Computed values

With rev-vdW-DF2, we obtain for the band of the O-H stretch of hydrogen-bonded OH bonded to Si (2 modes per cell) at the reacting site after the step Hf-O-H* + SiH(NMe2)3 → Hf-O-SiH(NMe2)2* + HNMe2 (earlier: HfCl4 binds at O-H and loses Cl as HCl, then H2O replaces the grafted group's Cl with OH, releasing HCl (three times)) on hydroxylated (101) face of α-cristobalite SiO2 with 4.9 OH nm⁻² present as single silanols (1.6 nm² surface cell) (remark: such values missed their lab check in r2SCAN+rVV10; the product may have lower forms) an ω_harm (intensity-weighted mean) of 3059 1/cm.